Relaxed structures from a DFT study of a free-standing 1.84 nm thick (11-20) film of Co (P63/mmc); 15 atomic layers

They can include metastable forms, forms that only their symmetry keeps from distorting, and reference structures, such as a clean host or a free molecule. Many lattices were held, and may come from another functional.

A film (30 Co atoms, net moment 48.6 μB), relaxed in PBEsol:
30
Lattice="3.9624 0 0 0 4.2505 0 0 0 32.2" pbc="T T F"
Co 2.972 0.676 7.591
Co 0.991 3.574 7.591
Co 0.991 1.419 8.688
Co 2.972 2.831 8.688
Co 2.972 0.711 9.957
Co 0.991 3.539 9.957
Co 0.991 1.417 11.184
Co 2.972 2.834 11.184
Co 2.972 0.713 12.417
Co 0.991 3.538 12.417
Co 0.991 1.417 13.643
Co 2.972 2.834 13.643
Co 2.972 0.709 14.87
Co 0.991 3.541 14.87
Co 0.991 1.415 16.1
Co 2.972 2.836 16.1
Co 2.972 0.709 17.33
Co 0.991 3.541 17.33
Co 0.991 1.417 18.557
Co 2.972 2.834 18.557
Co 2.972 0.713 19.783
Co 0.991 3.538 19.783
Co 0.991 1.417 21.016
Co 2.972 2.834 21.016
Co 2.972 0.711 22.243
Co 0.991 3.539 22.243
Co 0.991 1.419 23.512
Co 2.972 2.831 23.512
Co 2.972 0.676 24.609
Co 0.991 3.574 24.609
